Simulation summary

Pca2₁ HfO₂ with an uncompensated oxygen-vacancy concentration of 3.12% of the O sublattice (clamped to the polar phase's (111) plane at +2% biaxial strain, in its own lowest orientation, Hf32O62 cell) was studied in DFT-LDA (remark: not checked against measurements), where its shortest pseudocubic lattice parameter equals 5.010 Å, its intermediate pseudocubic lattice parameter equals 5.018 Å and its pseudocubic long-axis length equals 5.226 Å.

the antipolar Pbca polymorph of Hf₀.₅Zr₀.₅O₂ containing 3.12% lanthanum in its cation sublattice and 1.56% hydrogen in its anion sublattice (stress-free, one quasi-random Zr16Hf15LaO63H cell) was studied in DFT-LDA (remark: not checked against measurements), where its shortest pseudocubic lattice parameter equals 4.986 Å, its intermediate pseudocubic lattice parameter equals 5.035 Å and its pseudocubic long-axis length equals 5.202 Å.

Within r2SCAN meta-GGA, HfO₂ in the monoclinic P21/c phase, Y substituting on 6.25% of cation sites and H on 3.12% of anion sites (stress-free, one quasi-random Hf30Y2O62H2 cell) (remark: not checked against measurements) is found to have a shortest pseudocubic lattice parameter of 5.135 Å, an intermediate pseudocubic lattice parameter of 5.183 Å and a pseudocubic long-axis length of 5.314 Å.

tetragonal P42/nmc HfO₂ with Tb substituting 6.25% of the cation sites and charge-compensating vacancies on 1.56% of the O sites (stress-free, one quasi-random Hf30Tb2O63 cell) was studied in DFT-LDA (remark: not checked against measurements), where its shortest pseudocubic lattice parameter equals 5.022 Å, its intermediate pseudocubic lattice parameter equals 5.035 Å and its pseudocubic long-axis length equals 5.084 Å.

tetragonal (P42/nmc) HfO2 with La on 12.5% of the cation sites and compensating vacancies on 3.12% of the O sites, with the dopants filling adjacent cation planes in turn, normal to the polar phase's c axis (stress-free, Hf28La4O62 cell) was studied in DFT-LDA (remark: not checked against measurements; the tetragonal cell is distorted, and is tetragonal only on average), where its shortest pseudocubic lattice parameter equals 5.071 Å, its intermediate pseudocubic lattice parameter equals 5.103 Å and its pseudocubic long-axis length equals 5.129 Å.

Within DFT (PBEsol), the tetragonal phase of HfO₂ (space group P42/nmc) with N and H substituted on 3.12% and 3.12% of the anion sites, respectively (stress-free, Hf32O60N2H2 cell) (remark: not checked against measurements) is found to have a shortest pseudocubic lattice parameter of 5.044 Å, an intermediate pseudocubic lattice parameter of 5.045 Å and a pseudocubic long-axis length of 5.157 Å.

antipolar orthorhombic (Pbca) Hf0.5Zr0.5O2 with Sc on 6.25% of the cation sites and P on 6.25% of the cation sites (stress-free, one quasi-random Hf14Zr14Sc2P2O64 cell) was studied in DFT (PBEsol) (remark: not checked against measurements), where its shortest pseudocubic lattice parameter equals 5.029 Å, its intermediate pseudocubic lattice parameter equals 5.077 Å and its pseudocubic long-axis length equals 5.203 Å.

Within DFT (PBEsol), ZrO₂ in the monoclinic P21/c phase, La substituting on 6.25% of cation sites and Cl on 3.12% of anion sites (stress-free, one quasi-random Zr30La2O62Cl2 cell) (remark: not checked against measurements) is found to have a shortest pseudocubic lattice parameter of 5.168 Å, an intermediate pseudocubic lattice parameter of 5.290 Å and a pseudocubic long-axis length of 5.302 Å.

C-doped tetragonal (P42/nmc) ZrO₂ with C on 1.56% of anion sites and charge-compensating O vacancies on 1.56% of O sites (stress-free, Zr32CO62 cell) was studied in HSE06 hybrid DFT (remark: not checked against measurements), where its shortest pseudocubic lattice parameter equals 5.085 Å, its intermediate pseudocubic lattice parameter equals 5.085 Å and its pseudocubic long-axis length equals 5.178 Å.

tetragonal (P42/nmc) ZrO2 with N on 1.56% of the anion sites and H on 1.56% of the anion sites (stress-free, Zr32O62NH cell) was studied in HSE06 hybrid DFT (remark: not checked against measurements), where its shortest pseudocubic lattice parameter equals 5.074 Å, its intermediate pseudocubic lattice parameter equals 5.076 Å and its pseudocubic long-axis length equals 5.197 Å.

Within r2SCAN meta-GGA, antipolar orthorhombic (Pbca) ZrO2 with Er on 6.25% of the cation sites and compensating vacancies on 1.56% of the O sites (clamped to the polar phase's (001) plane at -2% biaxial strain, in its own lowest orientation, one quasi-random Zr30Er2O63 cell) (remark: not checked against measurements) is found to have a shortest pseudocubic lattice parameter of 4.985 Å, an intermediate pseudocubic lattice parameter of 5.189 Å and a pseudocubic long-axis length of 5.291 Å.

Sc:HfO₂ in the non-polar Pbcn phase, with Sc on 6.25% of cation sites and compensating V_O on 1.56% of O sites (clamped to the polar phase's (001) plane at -2% biaxial strain, in its own lowest orientation, one quasi-random Hf30Sc2O63 cell) was studied in r2SCAN+rVV10 (remark: not checked against measurements), where its shortest pseudocubic lattice parameter equals 4.918 Å, its intermediate pseudocubic lattice parameter equals 5.120 Å and its pseudocubic long-axis length equals 5.693 Å.

Within r2SCAN+rVV10, antipolar orthorhombic (Pbca) ZrO2 with Al on 12.5% of the cation sites and compensating vacancies on 3.12% of the O sites (clamped to the polar phase's (001) plane at -2% biaxial strain, in its own lowest orientation, one quasi-random Zr28Al4O62 cell) (remark: not checked against measurements) is found to have a shortest pseudocubic lattice parameter of 4.926 Å, an intermediate pseudocubic lattice parameter of 5.138 Å and a pseudocubic long-axis length of 5.196 Å.

Pca2₁ ZrO₂ with an uncompensated oxygen-vacancy concentration of 1.56% of the O sublattice (clamped to the polar phase's (001) plane at 0% biaxial strain, in its own lowest orientation, Zr32O63 cell) was studied in DFT-LDA (remark: not checked against measurements), where its shortest pseudocubic lattice parameter equals 5.016 Å, its intermediate pseudocubic lattice parameter equals 5.020 Å and its pseudocubic long-axis length equals 5.213 Å.

Within r2SCAN meta-GGA, ZrO₂:Pr (12.5 cat%) in the monoclinic P21/c phase with compensating V_O on 3.12% of sites (stress-free, one quasi-random Zr28Pr4O62 cell) (remark: not checked against measurements) is found to have a shortest pseudocubic lattice parameter of 5.220 Å, an intermediate pseudocubic lattice parameter of 5.272 Å and a pseudocubic long-axis length of 5.375 Å.

Within r2SCAN+rVV10, Pca2₁ Hf₀.₅Zr₀.₅O₂ with 12.5% Ti on the cation sites (clamped to the polar phase's (111) plane at +2% biaxial strain, in its own lowest orientation, one quasi-random Hf14Zr14Ti4O64 cell) (remark: not checked against measurements) is found to have a shortest pseudocubic lattice parameter of 5.027 Å, an intermediate pseudocubic lattice parameter of 5.068 Å and a pseudocubic long-axis length of 5.312 Å.

Within r2SCAN meta-GGA, the antipolar Pbca phase of ZrO₂ with La and Ta substituted on 6.25% and 6.25% of the cation sites, respectively (clamped to the polar phase's (001) plane at -2% biaxial strain, in its own lowest orientation, one quasi-random Zr28La2Ta2O64 cell) (remark: not checked against measurements) is found to have a shortest pseudocubic lattice parameter of 5.005 Å, an intermediate pseudocubic lattice parameter of 5.202 Å and a pseudocubic long-axis length of 5.293 Å.

Pca2₁ HfO₂ with 6.25% Ce on the cation sites (clamped to the polar phase's (001) plane at +1% biaxial strain, in its own lowest orientation, one quasi-random Hf30Ce2O64 cell) was studied in DFT-LDA (remark: not checked against measurements), where its shortest pseudocubic lattice parameter equals 4.975 Å, its intermediate pseudocubic lattice parameter equals 5.056 Å and its pseudocubic long-axis length equals 5.252 Å.

Within r2SCAN meta-GGA, non-polar orthorhombic (Pbcn) HfO2 with La on 6.25% of the cation sites and Ta on 6.25% of the cation sites (clamped to the polar phase's (001) plane at -2% biaxial strain, in its own lowest orientation, one quasi-random Hf28La2Ta2O64 cell) (remark: not checked against measurements) is found to have a shortest pseudocubic lattice parameter of 4.968 Å, an intermediate pseudocubic lattice parameter of 5.168 Å and a pseudocubic long-axis length of 5.747 Å.

ZrO₂ with the monoclinic P21/c structure and dual cation substitution by Sr (6.25%) and Ta (12.5%) (stress-free, one quasi-random Zr26Ta4Sr2O64 cell) was studied in DFT-LDA (remark: not checked against measurements), where its shortest pseudocubic lattice parameter equals 5.100 Å, its intermediate pseudocubic lattice parameter equals 5.190 Å and its pseudocubic long-axis length equals 5.233 Å.

antipolar o-Hf₀.₅Zr₀.₅O₂ (Pbca) (clamped to the polar phase's (101) plane at +3% biaxial strain, in its own lowest orientation, one quasi-random Hf16Zr16O64 cell) was studied in r2SCAN meta-GGA (remark: not checked against measurements), where its shortest pseudocubic lattice parameter equals 5.119 Å, its intermediate pseudocubic lattice parameter equals 5.168 Å and its pseudocubic long-axis length equals 5.202 Å.

Within DFT (PBEsol), Si+Ce co-substituted Hf₀.₅Zr₀.₅O₂ with the tetragonal P42/nmc structure (cation-site fractions: 6.25% Si, 6.25% Ce) (stress-free, one quasi-random Hf14Zr14Si2Ce2O64 cell) (remark: not checked against measurements; the tetragonal cell is distorted, and is tetragonal only on average) is found to have a shortest pseudocubic lattice parameter of 5.053 Å, an intermediate pseudocubic lattice parameter of 5.080 Å and a pseudocubic long-axis length of 5.241 Å.

monoclinic (P21/c) HfO2 with La on 9.38% of the cation sites and V on 9.38% of the cation sites (stress-free, one quasi-random Hf26La3V3O64 cell) was studied in DFT-LDA (remark: not checked against measurements), where its shortest pseudocubic lattice parameter equals 5.072 Å, its intermediate pseudocubic lattice parameter equals 5.145 Å and its pseudocubic long-axis length equals 5.278 Å.